Simulation summary

Mo (110), bare, reaction MoOCl4 → MoOCl3* + Cl* at a full inhibitor layer of pyridine (bound by pyridine → C5H4N* + ½ H2; 4.6 per nm²), 1.54 nm² cell by r2SCAN+rVV10 (remark: not checked against measurements; a higher saddle may lie on the way; the top may be a constrained point on the way into the layer) -> ETS − E(separated reactants) -0.97 eV
a-SiO2 with a surface OH coverage of 4.1 per nm², reaction [CHO2]* + HfCp(NMe2)3 → NMe2* + [CHO2]Hf(C5H5)(NMe2)2 (HfCp(NMe2)3 = (cyclopentadienyl)tris(dimethylamido)hafnium) at a full inhibitor layer of HCOOH (bound by HCOOH + OH* → CHO2* + H2O; 4.1 per nm²), 1.45 nm² cell by r2SCAN+rVV10 (remark: not checked against measurements; one patch of a glass that a learned potential made; the slab has a lower form) -> ETS − E(separated reactants) 0.71 eV, surface reaction barrier starting from the adsorbed state 1.38 eV, reaction energy before product desorption, relative to the separated reactants -0.29 eV, ΔE_rxn (separated reactants → separated products) -0.69 eV